Relaxed structures from a DFT study of these cases:
- C on O's site with added H near the interface of amorphous HfO2 on amorphous InGaZn4O7
- C on O's site near the interface of amorphous HfO2 on amorphous InGaZn4O7

They can include metastable forms and reference structures, such as a clean host or a free molecule. Learned potentials proposed many of the starting structures, and made any amorphous part.

A periodic cell (CGa11Hf40In11O156Zn44, charge +1, net moment 1 μB), relaxed in r2SCAN:
263
Lattice="11 0 0 0 11 0 0 0 26.5684" pbc="T T T"
O 4.392 8.542 0.177
O 10.957 7.08 0.526
O 2.971 6.414 0.656
O 9.731 9.458 0.816
In 1.456 2.482 0.852
O 6.75 8.924 0.976
Zn 7.349 7.076 1.122
Zn 0.167 10.747 1.051
O 6.188 5.517 1.293
O 1.89 9.918 1.377
Zn 5.899 1.757 1.48
O 1.282 4.444 1.486
Zn 2.878 8.308 1.508
O 5.168 10.946 1.529
In 8.003 10.455 1.596
O 10.846 1.532 1.992
Zn 4.447 5.959 2.002
Zn 3.315 0.013 2.157
O 7.811 1.416 2.221
Zn 10.168 7.883 2.177
O 2.621 1.812 2.458
O 5.368 3.233 2.56
Zn 5.537 9.094 2.595
O 8.885 4.103 2.664
Zn 6.912 4.333 2.698
Ga 9.287 2.338 2.754
O 8.423 7.237 2.775
O 4.236 7.743 2.91
Zn 1.468 5.152 3.235
O 3.452 5.364 3.601
O 0.097 6.489 3.641
O 7.043 9.956 3.6
Zn 0.967 1.796 3.696
In 3.72 3.169 3.749
O 10.242 9.156 3.892
O 3.974 10.527 4.001
In 9.018 5.697 4.122
Zn 5.757 0.18 4.443
O 1.69 3.474 4.417
O 9.929 1.851 4.487
O 2.164 8.346 4.534
Zn 8.207 8.707 4.505
O 7.065 4.872 4.611
Ga 3.56 6.984 4.652
Zn 10.124 10.92 4.716
Ga 0.387 7.939 4.765
O 5.031 2.015 5.029
O 1.248 0.276 5.07
Ga 2.715 10.003 5.172
Zn 6.364 3.337 5.47
O 8.241 7.195 5.688
O 4.999 7.362 5.777
Zn 0.989 4.657 5.862
O 9.998 4.948 5.871
Zn 9.519 3.039 6.083
O 2.329 6.063 6.106
Zn 6.5 6.129 6.091
O 8.851 10.358 6.081
O 5.938 10.772 6.452
Ga 1.162 1.352 6.604
O 0.065 7.952 6.582
O 7.739 2.382 6.724
Zn 4.654 1.319 6.786
Ga 7.641 0.464 6.923
O 0.412 2.981 6.899
O 5.342 4.476 6.851
Zn 5.25 8.919 6.904
O 3.199 9.482 6.913
Zn 3.684 5.308 7.326
In 9.429 6.57 7.344
O 2.822 1.142 7.385
Zn 10.13 9.566 7.382
Zn 1.851 7.643 7.559
O 0.093 0.28 7.685
O 7.588 5.582 8.011
In 6.582 3.678 8.414
O 5.196 2.048 8.531
Ga 2.561 10.497 8.463
Zn 0.619 3.943 8.646
O 3.357 6.83 8.595
O 7.644 0.218 8.735
O 10.801 5.701 8.705
O 6.109 8.338 8.733
O 2.576 4.133 8.844
O 9.339 8.432 8.792
O 1.427 9.098 8.957
Zn 3.275 2.361 9.192
Ga 0.144 1.013 9.384
Zn 5.717 0.458 9.484
Zn 4.24 8.33 9.495
O 4.089 10.296 9.625
In 6.774 6.476 9.738
O 1.943 0.842 9.807
O 10.624 2.701 9.757
In 7.689 9.363 9.917
O 5.356 4.92 10.091
In 3.281 5.519 10.303
O 9.972 0.068 10.398
Zn 8.287 1.371 10.385
O 7.424 3.132 10.405
In 10.857 9.076 10.374
Ga 10.375 5.987 10.454
O 8.559 6.114 10.884
O 6.815 0.067 11.082
O 3.955 2.172 11.085
O 0.502 7.236 11.191
O 3.668 7.427 11.22
Zn 5.61 3.298 11.309
O 6.618 7.789 11.428
In 3.19 0.107 11.515
Zn 8.564 4.269 11.597
O 9.033 9.025 11.568
Zn 10.884 2.691 11.695
O 10.625 4.625 11.706
O 1.444 10.023 12.041
Zn 2.083 8.176 12.084
O 2.604 4.921 12.227
O 9.214 1.804 12.407
Ga 5.062 7.86 12.384
Zn 9.253 10.807 12.372
Zn 2.818 2.943 12.459
Zn 8.329 7.524 12.607
O 4.455 9.576 12.577
Zn 5.851 10.894 12.715
O 1.134 1.983 12.978
Zn 0.763 5.689 12.978
O 5.475 3.631 13.223
O 4.206 0.929 13.477
O 8.296 4.33 13.557
Zn 0.858 10.934 13.743
O 5.234 6.59 13.75
O 1.533 7.411 13.771
Zn 3.633 5.245 13.893
O 7.257 0.224 13.979
Ga 8.571 2.527 14.014
Zn 6.519 5.059 14.011
O 9.517 6.737 14.001
O 10.018 10.024 14.018
Zn 10.731 8.184 14.303
O 7.456 8.516 14.269
O 3 3.273 14.451
O 0.257 4.726 14.608
C 7.121 1.464 14.731
Hf 4.912 2.383 14.789
Zn 3.868 10.528 14.847
Hf 0.976 2.852 14.943
O 2.016 9.927 15.109
O 4.317 8.648 15.192
Hf 9.362 5.159 15.313
Hf 8.321 9.99 15.313
O 9.852 2.825 15.429
O 0.638 0.961 15.514
Hf 6.057 7.754 15.545
O 3.019 5.919 15.646
O 7.175 6.03 15.648
Hf 2.46 7.878 15.588
O 7.591 0.995 16.09
O 5.061 3.994 16.066
O 4.777 0.827 16.181
O 0.513 8.059 16.197
O 7.954 3.889 16.39
O 6.725 9.442 16.588
O 9.711 9.66 16.693
O 1.743 3.319 16.792
Hf 0.903 10.463 16.858
Hf 3.304 4.579 17.134
O 9.744 5.988 17.153
O 5.272 6.803 17.251
Hf 8.826 2.274 17.356
Hf 6.537 4.939 17.425
O 2.669 8.713 17.487
Hf 6.002 0.126 17.58
Hf 10.299 7.797 17.763
O 2.026 0.681 17.92
O 10.39 0.918 17.989
O 10.236 3.448 18.334
O 2.845 6.092 18.385
Hf 0.998 2.256 18.465
O 4.883 4.275 18.506
O 7.781 0.621 18.604
Hf 4.058 7.776 18.554
O 7.62 3.306 18.717
O 0.225 9.517 18.72
O 4.93 9.826 18.707
O 7.575 6.005 18.844
O 8.703 8.608 18.797
O 5.28 1.507 19.155
O 2.362 3.728 19.206
Hf 9.122 4.813 19.421
O 0.47 7.042 19.352
Hf 9.464 10.551 19.442
O 5.626 7.489 19.91
Hf 4.24 3.212 20.094
Hf 1.806 5.566 20.144
Hf 7.671 7.713 20.269
Hf 1.148 8.786 20.379
O 2.508 10.287 20.411
Hf 4.458 10.912 20.373
O 0.839 1.918 20.465
Hf 7.274 2.003 20.475
O 2.93 7.562 20.48
O 9.161 1.237 20.644
O 10.932 4.658 20.66
O 9.002 6.404 20.931
O 8.58 3.714 20.994
O 5.913 3.434 21.122
O 8.56 9.498 21.093
O 10.988 10.367 21.059
O 6.312 0.328 21.22
O 3.495 1.558 21.155
O 3.562 4.931 21.178
Hf 10.309 2.698 21.553
Hf 4.778 7.424 21.746
Hf 1.727 0.612 21.842
O 4.664 9.499 21.875
O 0.022 7.978 22.038
O 6.764 8.108 22.189
O 1.421 5.927 22.277
Hf 10.19 5.883 22.522
O 5.86 5.903 22.598
O 7.534 2.239 22.721
Hf 9.871 9.775 22.759
Hf 6.437 10.114 22.841
O 10.94 1.175 22.872
O 1.779 3.234 22.913
O 1.822 9.668 22.943
Hf 6.624 4.039 23
O 10.359 3.911 23.201
Hf 3.001 4.669 23.151
O 3.562 7.179 23.342
O 8.311 5.43 23.489
Hf 1.548 7.682 23.484
O 8.272 10.765 23.525
O 4.671 3.494 23.652
O 8.924 8.135 23.695
O 2.394 0.969 23.793
Hf 7.137 7.07 24.079
O 5.699 0.511 24.196
Hf 0.607 2.42 24.482
O 10.975 6.655 24.465
O 5.976 8.805 24.534
O 10.868 9.579 24.622
Hf 7.784 1.431 24.669
Hf 4.092 1.879 24.878
Zn 9.207 4.066 24.933
O 2.461 5.631 24.865
O 9.596 2.003 25.012
O 7.276 3.522 24.987
Hf 1.9 10.389 25.019
O 5.625 6.041 25.21
O 2.201 8.368 25.278
Hf 3.941 7.1 25.492
O 2.444 2.878 25.599
Hf 9.883 8.078 25.631
O 3.692 0.009 25.78
O 0.026 4.025 25.755
O 8.181 7.064 25.898
O 0.84 0.836 26.018
Hf 5.546 10.108 26.15
O 7.311 0.25 26.266
Zn 5.971 4.359 26.27
O 5.214 2.534 26.353
Hf 1.117 5.601 26.429

A periodic cell (CGa11Hf40In11O156Zn44, charge +1, net moment 1 μB), relaxed in r2SCAN:
263
Lattice="11 0 0 0 11 0 0 0 26.5684" pbc="T T T"
O 4.388 8.596 0.213
O 10.953 7.101 0.546
O 2.962 6.464 0.683
In 1.46 2.492 0.848
O 9.732 9.482 0.832
O 6.773 8.945 0.948
Zn 0.192 10.75 1.044
Zn 7.344 7.086 1.115
O 6.184 5.522 1.307
Zn 5.908 1.779 1.448
O 1.289 4.456 1.491
Zn 2.864 8.335 1.523
O 5.171 10.968 1.521
O 1.864 9.93 1.561
In 8.004 10.493 1.571
O 10.864 1.546 2.01
Zn 4.449 6.002 1.994
Zn 3.334 0.04 2.176
O 7.826 1.438 2.237
Zn 10.181 7.918 2.173
O 2.639 1.841 2.465
Zn 5.537 9.132 2.545
O 5.423 3.21 2.614
Ga 9.309 2.356 2.75
O 8.909 4.122 2.672
Zn 6.936 4.354 2.692
O 8.436 7.253 2.777
O 4.261 7.77 2.932
Zn 1.499 5.175 3.225
O 3.478 5.385 3.614
O 7.056 9.974 3.591
Zn 0.991 1.813 3.696
In 3.74 3.183 3.746
O 0.126 6.508 3.656
O 10.25 9.178 3.908
O 4.008 10.556 4.019
In 9.049 5.71 4.118
O 1.717 3.493 4.427
Zn 8.205 8.681 4.428
Zn 5.787 0.194 4.458
O 9.945 1.875 4.495
O 7.096 4.886 4.62
O 2.195 8.362 4.579
Ga 3.602 7.012 4.653
Zn 10.122 10.944 4.712
Ga 0.41 7.968 4.763
O 1.279 0.3 5.082
O 5.036 2.025 5.063
Ga 2.746 10.031 5.179
Zn 6.364 3.354 5.44
O 8.276 7.22 5.669
O 5.032 7.372 5.795
Zn 1.008 4.683 5.855
O 10.019 4.964 5.87
Zn 9.546 3.058 6.083
O 2.355 6.077 6.135
Zn 6.533 6.141 6.096
O 8.886 10.438 6.12
O 5.977 10.806 6.471
Ga 1.199 1.375 6.61
O 0.09 7.977 6.578
Zn 4.691 1.341 6.832
O 7.757 2.419 6.751
O 0.441 3 6.893
O 5.355 4.456 6.853
Zn 5.284 8.948 6.898
O 3.265 9.534 6.918
Ga 7.664 0.5 6.976
Zn 3.705 5.292 7.335
In 9.451 6.606 7.335
O 2.852 1.179 7.414
Zn 10.171 9.604 7.368
Zn 1.889 7.646 7.549
O 0.15 0.306 7.704
O 7.578 5.612 7.949
In 6.631 3.683 8.386
Ga 2.601 10.521 8.476
O 5.229 2.058 8.593
Zn 0.688 3.98 8.627
O 3.424 6.854 8.599
O 10.83 5.713 8.668
O 6.139 8.366 8.707
O 9.35 8.46 8.746
O 7.639 0.261 8.79
O 2.639 4.149 8.826
O 1.478 9.104 8.915
Zn 3.281 2.365 9.237
Ga 0.2 1.06 9.397
Zn 4.284 8.36 9.514
Zn 5.728 0.48 9.598
O 10.703 2.754 9.749
In 6.771 6.502 9.695
O 4.119 10.307 9.656
O 1.985 0.832 9.843
In 7.716 9.385 9.911
O 5.391 4.93 10.1
In 3.33 5.58 10.295
In 10.904 9.086 10.317
O 10.047 0.082 10.378
O 7.421 3.154 10.377
Ga 10.382 5.994 10.419
Zn 8.253 1.364 10.491
O 8.558 6.119 10.731
O 3.962 2.126 11.131
O 0.528 7.249 11.081
O 6.844 0.014 11.166
Zn 5.577 3.199 11.156
O 3.711 7.535 11.257
O 6.617 7.83 11.377
O 9.088 9.062 11.502
In 3.227 0.041 11.577
Zn 8.467 4.397 11.635
Zn 10.75 2.749 11.694
O 10.558 4.677 11.73
O 2.742 4.801 12.087
Zn 2.025 8.092 12.098
O 1.44 9.969 12.072
O 9.119 1.762 12.335
Zn 9.488 10.81 12.335
Zn 2.66 2.875 12.439
Ga 5.114 7.946 12.446
Zn 8.227 7.755 12.623
O 4.634 9.729 12.702
O 0.936 2.071 13.017
Zn 6.213 10.891 13.019
Zn 0.244 5.775 13.195
O 5.715 2.977 13.252
O 8.162 4.348 13.544
O 3.406 0.878 13.584
O 5.209 6.479 13.625
C 6.516 1.856 13.739
O 9.556 6.857 13.718
O 1.601 7.182 13.731
Zn 0.981 0.027 13.822
Zn 3.307 5.481 13.776
Ga 8.388 2.494 13.952
Zn 6.338 4.905 13.96
O 7.138 8.983 14.035
O 9.961 10.074 14.037
Zn 10.788 8.299 14.306
O 2.829 3.372 14.416
Zn 3.808 10.271 14.678
Hf 4.455 2.181 14.818
O 10.841 4.69 14.808
Hf 0.784 2.886 14.986
O 1.86 9.707 15.111
O 9.723 2.225 15.212
O 4.276 8.459 15.156
Hf 9.127 5.683 15.484
Hf 8.447 9.807 15.538
O 0.979 0.996 15.621
O 3.035 5.845 15.635
O 6.966 5.864 15.577
Hf 6.093 7.728 15.583
Hf 2.366 7.751 15.683
O 4.986 3.779 16.021
O 4.679 0.651 16.089
O 0.407 7.543 16.06
O 8.634 7.769 16.064
O 7.714 0.633 16.194
O 8.222 3.977 16.332
O 6.607 9.372 16.646
O 10.108 9.78 16.631
O 1.654 3.361 16.819
Hf 1.094 10.507 17.004
Hf 8.845 2.154 17.131
Hf 3.256 4.551 17.139
O 5.219 6.828 17.23
Hf 6.536 4.69 17.411
O 9.801 5.889 17.433
Hf 6.023 0.095 17.517
O 2.555 8.769 17.487
Hf 10.184 7.88 17.625
O 2.061 0.788 18.134
O 10.361 0.902 18.061
O 7.263 2.887 18.28
O 10.151 3.384 18.274
O 2.804 6.125 18.336
O 4.814 4.236 18.491
Hf 4.066 7.806 18.538
Hf 0.908 2.322 18.558
O 0.203 9.452 18.743
O 4.87 9.813 18.703
O 7.659 0.361 18.771
O 7.513 5.786 18.815
O 8.65 8.628 18.811
O 5.172 1.474 19.146
O 2.302 3.761 19.256
Hf 9.367 5.007 19.283
O 0.399 6.986 19.408
Hf 9.421 10.534 19.491
O 5.599 7.442 19.894
Hf 4.191 3.195 20.108
Hf 1.8 5.604 20.147
Hf 7.206 1.947 20.225
Hf 7.631 7.704 20.271
Hf 1.092 8.744 20.401
O 2.442 10.268 20.443
Hf 4.386 10.917 20.356
O 8.526 3.616 20.516
O 2.907 7.564 20.457
O 0.644 1.978 20.554
O 9.017 1.108 20.714
O 10.9 4.677 20.726
O 8.972 6.416 20.92
O 3.381 1.575 21.125
O 5.9 3.339 21.116
O 10.939 10.348 21.076
O 3.583 4.971 21.179
O 8.477 9.459 21.164
O 6.205 0.427 21.282
Hf 10 2.672 21.597
Hf 4.739 7.404 21.733
Hf 1.624 0.641 21.808
O 4.665 9.475 21.836
O 10.961 7.984 22.087
O 6.718 8.064 22.188
O 1.428 5.977 22.283
Hf 10.206 5.889 22.479
O 5.806 5.876 22.638
O 7.886 2.446 22.704
Hf 9.837 9.818 22.791
Hf 6.444 10.117 22.782
O 10.87 1.154 22.929
Hf 6.61 4.029 22.949
O 1.776 9.678 22.95
O 1.81 3.327 23.004
O 10.327 3.92 23.196
Hf 3.043 4.738 23.167
O 8.296 5.465 23.431
O 3.542 7.222 23.355
Hf 1.512 7.705 23.513
O 8.244 10.835 23.514
O 4.678 3.49 23.64
O 2.362 1.009 23.754
O 8.84 8.223 23.773
Hf 7.109 7.066 24.089
O 5.714 0.562 24.169
Hf 0.597 2.462 24.464
O 10.947 6.674 24.485
O 5.943 8.83 24.528
O 10.848 9.583 24.642
Hf 7.805 1.477 24.66
Hf 4.073 1.896 24.854
Zn 9.182 4.105 24.911
O 2.463 5.681 24.892
O 7.228 3.555 24.963
Hf 1.872 10.426 24.962
O 9.587 2.049 25.096
O 5.592 6.088 25.25
O 2.19 8.421 25.298
Hf 3.925 7.168 25.506
O 2.433 2.881 25.614
Hf 9.851 8.082 25.639
O 3.679 0.015 25.741
O 0.018 4.066 25.748
O 8.179 7.002 25.907
O 0.842 0.84 26.032
Hf 5.543 10.145 26.111
Zn 5.938 4.383 26.249
O 7.294 0.308 26.272
O 5.168 2.564 26.361
Hf 1.104 5.622 26.433

A periodic cell (CGa11Hf40In11O156Zn44), relaxed in r2SCAN:
263
Lattice="11 0 0 0 11 0 0 0 26.5684" pbc="T T T"
O 4.351 8.573 0.179
O 10.933 7.084 0.521
O 2.946 6.434 0.654
In 1.453 2.465 0.849
O 9.716 9.463 0.82
O 6.739 8.922 0.945
Zn 7.344 7.073 1.114
Zn 0.168 10.736 1.054
O 6.188 5.507 1.294
Zn 5.907 1.751 1.433
O 1.269 4.434 1.473
Zn 2.855 8.312 1.515
O 1.855 9.913 1.514
O 5.155 10.946 1.523
In 7.983 10.458 1.572
O 10.859 1.524 2.012
Zn 4.446 5.98 1.972
Zn 3.318 0.011 2.186
O 7.822 1.407 2.239
Zn 10.173 7.894 2.172
O 2.633 1.817 2.461
O 5.4 3.204 2.556
Zn 5.535 9.102 2.569
O 8.907 4.09 2.67
Zn 6.929 4.328 2.693
Ga 9.302 2.324 2.772
O 8.436 7.225 2.766
O 4.24 7.748 2.902
Zn 1.496 5.15 3.212
O 3.478 5.361 3.584
O 0.132 6.496 3.635
O 7.059 9.941 3.588
Zn 0.989 1.792 3.71
In 3.753 3.164 3.742
O 10.255 9.159 3.905
O 4.007 10.543 4.024
In 9.05 5.69 4.119
Zn 5.798 0.184 4.447
O 1.725 3.48 4.406
O 9.957 1.847 4.507
Zn 8.227 8.7 4.495
O 7.101 4.854 4.609
Ga 3.598 6.978 4.649
O 2.199 8.349 4.557
Ga 0.417 7.947 4.76
Zn 10.148 10.915 4.765
O 5.062 2.022 5.044
O 1.276 0.272 5.092
Ga 2.754 10.007 5.196
Zn 6.408 3.326 5.486
O 8.293 7.187 5.669
O 5.063 7.359 5.728
Zn 1.042 4.673 5.854
O 10.048 4.949 5.859
Zn 9.581 3.042 6.116
O 2.398 6.062 6.114
Zn 6.545 6.118 6.094
O 8.899 10.356 6.142
O 6.013 10.785 6.436
Ga 1.212 1.356 6.63
O 0.119 7.948 6.576
Zn 4.723 1.297 6.813
O 7.795 2.378 6.75
O 0.494 3.008 6.891
O 5.392 4.463 6.856
Zn 5.316 8.916 6.869
O 3.279 9.465 6.917
Ga 7.692 0.458 6.993
In 9.486 6.595 7.342
O 2.881 1.105 7.362
Zn 3.725 5.276 7.361
Zn 10.246 9.583 7.439
Zn 1.952 7.674 7.552
O 0.063 0.375 7.696
O 7.645 5.554 7.95
In 6.617 3.66 8.43
O 5.269 2.01 8.549
Ga 2.67 10.49 8.498
Zn 0.756 3.979 8.645
O 3.448 6.847 8.609
O 6.207 8.328 8.57
O 10.823 5.678 8.702
O 7.662 0.245 8.816
O 2.705 4.131 8.805
O 9.384 8.43 8.785
O 1.411 9.158 8.852
Zn 3.347 2.354 9.241
Ga 0.263 1.05 9.416
Zn 4.448 8.307 9.542
In 6.813 6.463 9.645
O 4.221 10.269 9.616
Zn 5.791 0.542 9.715
O 2.057 0.828 9.806
O 10.783 2.753 9.768
In 7.723 9.363 9.917
O 5.437 4.878 10.048
In 3.406 5.57 10.33
O 10.104 0.094 10.422
O 7.452 3.148 10.39
Ga 10.395 5.982 10.45
In 10.949 9.107 10.402
Zn 8.298 1.373 10.475
O 8.557 6.111 10.835
O 4.104 2.025 11.073
O 0.531 7.245 11.127
O 3.82 7.538 11.246
O 6.589 7.875 11.16
O 6.942 0.007 11.276
Zn 5.638 3.253 11.327
O 9.096 9.053 11.545
In 3.478 10.966 11.566
Zn 10.835 2.771 11.701
Zn 8.524 4.318 11.686
O 10.561 4.683 11.774
O 1.662 9.911 11.939
O 2.671 4.624 11.985
Zn 2.129 8.033 12.058
O 9.127 1.88 12.316
Zn 9.345 10.848 12.327
Zn 2.75 2.739 12.408
Zn 8.282 7.548 12.465
Ga 5.295 7.892 12.544
O 4.784 9.72 12.762
O 0.975 2.024 13.028
Zn 0.272 5.862 13.21
O 5.583 3.174 13.277
O 5.068 6.19 13.268
Zn 6.603 10.524 13.282
O 3.46 0.899 13.554
O 8.18 4.276 13.634
O 1.865 6.987 13.643
Zn 1.286 10.925 13.64
Zn 3.309 5.407 13.664
O 6.884 8.377 13.75
O 9.574 6.786 13.751
O 10.332 10.187 13.841
Ga 8.28 2.446 13.933
Zn 6.294 4.901 13.921
O 2.84 3.319 14.488
C 7.577 0.764 14.571
Hf 4.551 2.275 14.723
Zn 10.142 8.371 14.722
Zn 4.059 10.221 14.66
O 10.889 4.643 14.777
Hf 0.796 2.874 14.942
O 2.111 9.722 15.061
O 4.454 8.342 15.198
O 9.73 2.339 15.439
Hf 9.679 0.244 15.455
O 0.724 0.826 15.537
Hf 9.103 5.537 15.508
O 6.928 5.838 15.536
Hf 2.465 7.682 15.477
O 3.087 5.772 15.653
Hf 6.386 7.83 15.655
O 4.791 0.647 15.987
O 7.615 0.834 16.08
O 0.55 7.545 16.103
O 8.73 7.515 16.096
O 4.971 3.702 16.157
O 10.246 9.636 16.446
O 8.06 3.965 16.457
O 1.569 3.297 16.793
O 6.654 9.387 16.794
Hf 1.297 10.271 16.958
Hf 3.218 4.487 17.118
O 5.302 6.749 17.266
Hf 8.648 2.292 17.446
Hf 6.401 4.896 17.431
O 2.648 8.728 17.416
Hf 5.991 0.05 17.487
O 9.857 5.737 17.526
Hf 10.2 7.749 17.612
O 10.212 0.86 17.828
O 2.058 0.731 17.996
O 2.808 6.091 18.335
Hf 0.892 2.248 18.455
O 10.077 3.273 18.525
O 4.776 4.311 18.537
Hf 4.076 7.75 18.483
O 7.676 0.676 18.637
O 7.431 3.357 18.73
O 0.23 9.49 18.677
O 4.814 9.847 18.696
O 7.481 6.045 18.796
O 8.716 8.717 18.774
O 5.176 1.539 19.175
O 2.258 3.71 19.179
Hf 9.063 4.895 19.356
O 0.448 7.052 19.392
Hf 9.443 10.568 19.454
O 5.584 7.533 19.888
Hf 4.153 3.194 20.088
Hf 1.76 5.596 20.092
Hf 7.623 7.771 20.206
Hf 4.386 10.925 20.343
O 0.748 1.9 20.446
O 2.905 7.57 20.439
Hf 1.089 8.751 20.373
O 2.436 10.283 20.403
Hf 7.176 2.018 20.46
O 9.073 1.241 20.645
O 10.857 4.687 20.664
O 8.945 6.453 20.87
O 8.477 3.744 20.994
O 10.904 10.354 21.027
O 5.815 3.433 21.131
O 8.457 9.541 21.11
O 6.231 0.344 21.219
O 3.399 1.561 21.165
O 3.498 4.946 21.151
Hf 10.203 2.722 21.506
Hf 4.715 7.45 21.72
Hf 1.658 0.608 21.814
O 4.617 9.508 21.871
O 10.928 7.991 22.057
O 6.716 8.095 22.16
O 1.372 5.967 22.253
Hf 10.157 5.877 22.436
O 5.764 5.914 22.619
O 7.466 2.236 22.721
Hf 9.811 9.803 22.764
Hf 6.418 10.109 22.798
O 10.884 1.195 22.852
Hf 6.615 4.068 22.941
O 1.744 9.678 22.922
O 1.761 3.298 22.955
Hf 2.999 4.722 23.13
O 10.305 3.909 23.176
O 3.498 7.207 23.325
O 8.271 5.479 23.417
Hf 1.471 7.689 23.485
O 8.227 10.803 23.533
O 4.644 3.517 23.651
O 8.827 8.213 23.736
O 2.345 0.992 23.764
Hf 7.083 7.079 24.068
O 5.655 0.502 24.194
Hf 0.564 2.446 24.453
O 10.911 6.665 24.456
O 5.913 8.809 24.517
O 10.824 9.585 24.618
Hf 7.728 1.465 24.657
Hf 4.055 1.899 24.843
Zn 9.177 4.098 24.905
O 2.421 5.665 24.86
O 9.548 2.024 25.003
O 7.254 3.581 24.953
Hf 1.851 10.414 24.973
O 5.574 6.077 25.232
O 2.158 8.404 25.269
Hf 3.896 7.143 25.475
O 2.411 2.874 25.605
Hf 9.835 8.075 25.619
O 10.99 4.045 25.735
O 3.638 0.023 25.768
O 8.154 7.021 25.886
O 0.804 0.832 26.019
Hf 5.502 10.13 26.116
Zn 5.942 4.38 26.238
O 7.257 0.289 26.277
O 5.202 2.541 26.319
Hf 1.086 5.602 26.421
